Simulation summary

* half-Heusler MgAuSn, under 1.5 GPa: PET-MAD-S 1.6 (machine-learned potential) wavenumber of the lowest-lying optical phonon at the Brillouin zone centre (negative if imaginary) 137.6 cm^-1
* PtIr3SiGe3 (space group Pm): SevenNet-l3i5 (machine-learned potential) wavenumber of the lowest-lying optical phonon at the Brillouin zone centre (negative if imaginary) 60.06 cm^-1
* SnSiGe₂ (space group P-4m2), uniaxial strain ∥ [001]: +3.6%: PET-MAD-S 1.6 (machine-learned potential) wavenumber of the lowest-lying optical phonon at the Brillouin zone centre (negative if imaginary) 49.15 cm^-1
* In₇GaTeSe₇ (space group P3m1): PBE+D3(BJ) wavenumber of the lowest-lying optical phonon at the Brillouin zone centre (negative if imaginary) 12.40 cm^-1
* PdSeS (space group Pca2₁), (001) biaxial strain, ε = -1.5%: rVV10 wavenumber of the lowest-lying optical phonon at the Brillouin zone centre (negative if imaginary) 30.73 cm^-1
* AlB2-type ScB2 (space group P6/mmm), +1% uniaxial strain along [11-20]: SevenNet-l3i5 (machine-learned potential) wavenumber of the lowest-lying optical phonon at the Brillouin zone centre (negative if imaginary) 346.8 cm^-1
* La2MnAl8 (space group P4/mmm): MACE-MPA-0 (machine-learned potential) wavenumber of the lowest-lying optical phonon at the Brillouin zone centre (negative if imaginary) 91.33 cm^-1
* MgZnF₄ (space group I4₁/a): PET-OMat-S (machine-learned potential) wavenumber of the lowest-lying optical phonon at the Brillouin zone centre (negative if imaginary) -106.2 cm^-1
* ferroelectric LiNbO₃, uniaxial strain ∥ [1-100]: -2%: GGA-PBEsol wavenumber of the lowest-lying optical phonon at the Brillouin zone centre (negative if imaginary) 150.6 cm^-1, direction-averaged optical dielectric constant 5.449, polarization-averaged long-wavelength refractive index 2.334; vs expt.: unstrained LiNbO3 (R3c): electronic permittivity 4.5 (single crystal, at 1060 nm, square of refractive index at 1.06 um), refractive index 2.23
* KNbH₃ (space group Pm-3m), (111) biaxial strain, ε = +2%: GGA-PBEsol wavenumber of the lowest-lying optical phonon at the Brillouin zone centre (negative if imaginary) 170.2 cm^-1
* NiCl₂, 2D form, under an in-plane biaxial strain of +2.4%: PBE+U wavenumber of the lowest-lying optical phonon at the Brillouin zone centre (negative if imaginary) 147.4 cm^-1
* cubic antiperovskite Sr₃SnO: GGA-PBE wavenumber of the lowest-lying optical phonon at the Brillouin zone centre (negative if imaginary) 76.41 cm^-1
* Cd₆RuPtC₂ (space group P4/mmm): MACE-MPA-0 (machine-learned potential) wavenumber of the lowest-lying optical phonon at the Brillouin zone centre (negative if imaginary) -36.56 cm^-1
* RbYCr₂O₆ (space group P4/mmm): PET-OMat-S (machine-learned potential) wavenumber of the lowest-lying optical phonon at the Brillouin zone centre (negative if imaginary) -105.1 cm^-1
* hexagonal WC (space group P-6m2): GGA-PBE wavenumber of the lowest-lying optical phonon at the Brillouin zone centre (negative if imaginary) 579.0 cm^-1
* CdSiN₂ (space group R3m), keeping the ZnSiN₂ lattice: PET-OMat-S (machine-learned potential) wavenumber of the lowest-lying optical phonon at the Brillouin zone centre (negative if imaginary) 44.69 cm^-1
* tetragonal HfO₂: LDA wavenumber of the lowest-lying optical phonon at the Brillouin zone centre (negative if imaginary) 103.0 cm^-1, direction-averaged optical dielectric constant 5.219, polarization-averaged long-wavelength refractive index 2.284, optical birefringence (extraordinary minus ordinary) -0.104; vs expt.: HfO2 (phase not stated): electronic permittivity 4 (refractive index squared), refractive index 1.95 (infrared)
* BiSeBr (space group Pnma): rVV10 wavenumber of the lowest-lying optical phonon at the Brillouin zone centre (negative if imaginary) 22.05 cm^-1
* zinc blende ZnTe, (001) biaxial strain, ε = -1.2%: Stillinger-Weber (force field) wavenumber of the lowest-lying optical phonon at the Brillouin zone centre (negative if imaginary) 280.4 cm^-1
* SnSeTe, 2D form: GGA-PBE wavenumber of the lowest-lying optical phonon at the Brillouin zone centre (negative if imaginary) 24.51 cm^-1
* RbYS₂ (space group R-3m), (11-20) biaxial strain, ε = +2%: PET-OMAD-S (machine-learned potential) wavenumber of the lowest-lying optical phonon at the Brillouin zone centre (negative if imaginary) 67.34 cm^-1
* α-Zr (space group P6₃/mmc): GGA-PBE wavenumber of the lowest-lying optical phonon at the Brillouin zone centre (negative if imaginary) 75.43 cm^-1
* Hf2CoNi3Si4 (space group C222): SevenNet-l3i5 (machine-learned potential) wavenumber of the lowest-lying optical phonon at the Brillouin zone centre (negative if imaginary) 48.61 cm^-1
* ScZnAlO₄ (space group R3m), (0001) biaxial strain, ε = +2%: rigid-ion Morse (force field) wavenumber of the lowest-lying optical phonon at the Brillouin zone centre (negative if imaginary) 135.0 cm^-1